Computed values

## LaZnGa in P6_3/mmc, hexagonal
r²SCAN results
crystal density: 6.47 g/cm³
decomposition energy (negative if stable): 24 meV per atom
cohesive energy: 3.35 eV atom⁻¹
electronic density of states at the Fermi level N(EF): 0.38 per eV per atom

## K2Sn2S5 in C2/c, monoclinic
r2SCAN+rVV10 results
crystal density: 3.36 g/cm³
decomposition energy (negative if stable): -25 meV per atom
cohesive energy: 3.62 eV atom⁻¹
observed: density = 3.33 g/cm³ (monoclinic, X-ray)

## NaSmS2 in R-3m, rhombohedral
r²SCAN results
crystal density: 4.16 g/cm³
decomposition energy (negative if stable): -112 meV per atom

## Hg3BeSe4 in I-42m, tetragonal
r2SCAN+rVV10 results
crystal density: 7.59 g/cm³
decomposition energy (negative if stable): 38 meV per atom
cohesive energy: 2.50 eV atom⁻¹

## Ti3Os2Zn in P-3m1, trigonal
r²SCAN results
crystal density: 11.03 g/cm³
decomposition energy (negative if stable): 18 meV per atom
cohesive energy: 5.90 eV atom⁻¹
electronic density of states at the Fermi level N(EF): 0.41 per eV per atom

## ScGeTe4 in P-1, triclinic
r2SCAN+D4 results
crystal density: 4.99 g/cm³
decomposition energy (negative if stable): 112 meV per atom

## NaSr2UF8 in I4/mmm, tetragonal
r2SCAN+U results
crystal density: 5.19 g/cm³
decomposition energy (negative if stable): 17 meV per atom

## Rb2Bi4Se7 in P21/m
r2SCAN+rVV10 results
crystal density: 6.26 g/cm³
decomposition energy (negative if stable): 3 meV per atom
cohesive energy: 3.11 eV atom⁻¹

## Cs2CuNbTe4 in Fddd, orthorhombic
r2SCAN+rVV10 results
crystal density: 4.99 g/cm³
decomposition energy (negative if stable): -1 meV per atom
cohesive energy: 3.63 eV atom⁻¹

## In2AlP3 in I-4m2, tetragonal
r²SCAN results
crystal density: 4.06 g/cm³
decomposition energy (negative if stable): 15 meV per atom
cohesive energy: 3.58 eV atom⁻¹

## RbLaS2 in R-3m
r²SCAN results
crystal density: 3.88 g/cm³
decomposition energy (negative if stable): -156 meV per atom
cohesive energy: 4.83 eV atom⁻¹

## ZrTaOs in Imma, orthorhombic
r²SCAN results
crystal density: 13.90 g/cm³
decomposition energy (negative if stable): 12 meV per atom
cohesive energy: 7.71 eV atom⁻¹
electronic density of states at the Fermi level N(EF): 0.73 per eV per atom

## LaPdSiH in Imm2, no spin
r²SCAN results
crystal density: 6.52 g/cm³
cohesive energy: 4.55 eV atom⁻¹
electronic density of states at the Fermi level N(EF): 0.493 per eV per atom

## Ga2ZrO5 in Pnma, orthorhombic
r²SCAN results
crystal density: 5.96 g/cm³
decomposition energy (negative if stable): 91 meV per atom
cohesive energy: 5.81 eV atom⁻¹

## CdAlSbS in Cc, monoclinic
r2SCAN+rVV10 results
crystal density: 4.60 g/cm³
decomposition energy (negative if stable): 66 meV per atom
cohesive energy: 3.25 eV atom⁻¹

## Cs4RuO5 in C2
r²SCAN results
crystal density: 5.04 g/cm³
decomposition energy (negative if stable): -12 meV per atom
cohesive energy: 3.77 eV atom⁻¹